With DFT (r2SCAN), we obtain for Ca$_{5}$PdAu$_{4}$ [P4/mmm, #123] a wavelength (dip in reflectance) of 520 nm and a reflectance (dip in reflectance) of 48 %.

With DFT (r2SCAN), we obtain for Zr$_{11}$Sb$_{18}$ [I$\bar{4}$2d, #122] a wavelength (dip in reflectance) of 650 nm and a reflectance (dip in reflectance) of 47 %.

Calculations on Ca$_{2}$Cu$_{3}$Ga$_{4}$Si [P$\bar{4}$m2, #115] with DFT (r2SCAN) yield a wavelength (dip in reflectance) of 550 nm and a reflectance (dip in reflectance) of 50 %.

With DFT (r2SCAN), we obtain for ScMgPdAl [F$\bar{4}$3m, #216] a wavelength (dip in reflectance) of 420 nm and a reflectance (dip in reflectance) of 36 %.

With DFT (r2SCAN), we obtain for BaCuGaGe2 [I-4m2] a wavelength (dip in reflectance) of 700 nm and a reflectance (dip in reflectance) of 49 %.

Calculations on ScMgPd2Al2 [P-3m1] with DFT (r2SCAN) yield a wavelength (dip in reflectance) of 520 nm and a reflectance (dip in reflectance) of 44 %.

With DFT (r2SCAN), we obtain for La$_{2}$Ag$_{3}$AuGa$_{4}$ [P$\bar{4}$m2, #115] a wavelength (dip in reflectance) of 420 nm and a reflectance (dip in reflectance) of 39 %.

Calculations on Sc$_{6}$In$_{2}$C [Fm$\bar{3}$m, #225] with DFT (r2SCAN) yield a wavelength (dip in reflectance) of 480 nm and a reflectance (dip in reflectance) of 40 %.

With DFT (r2SCAN), we obtain for MgNiGa$_{6}$ [R$\bar{3}$m, #166] a wavelength (dip in reflectance) of 630 nm and a reflectance (dip in reflectance) of 65 %.

Calculations on Sc$_{3}$Pd$_{2}$Au$_{2}$ [C2/m, #12] with DFT (r2SCAN) yield a wavelength (dip in reflectance) of 520 nm and a reflectance (dip in reflectance) of 39 %.

Calculations on Fe$_{3}$Co$_{4}$Al [P4/mmm, #123] with DFT (r2SCAN) yield a wavelength (dip in reflectance) of 450 nm and a reflectance (dip in reflectance) of 54 %.

With r2SCAN+rVV10, we obtain for La3ScTe4 [Cmmm] a wavelength (dip in reflectance) of 490 nm and a reflectance (dip in reflectance) of 13 %.

Calculations on RhZnGe [P4/nmm, #129] with DFT (r2SCAN) yield a wavelength (dip in reflectance) of 560 nm and a reflectance (dip in reflectance) of 35 %.

With DFT (r2SCAN), we obtain for FeNiRuGe [F$\bar{4}$3m, #216] a wavelength (dip in reflectance) of 490 nm and a reflectance (dip in reflectance) of 49 %.

With DFT (r2SCAN), we obtain for NiZn$_{8}$Ga$_{2}$ [C2/m, #12] a wavelength (dip in reflectance) of 580 nm and a reflectance (dip in reflectance) of 70 %.

With DFT (r2SCAN), we obtain for Hf$_{2}$SiAs$_{3}$ [P$\bar{4}$m2, #115] a wavelength (dip in reflectance) of 740 nm and a reflectance (dip in reflectance) of 43 %.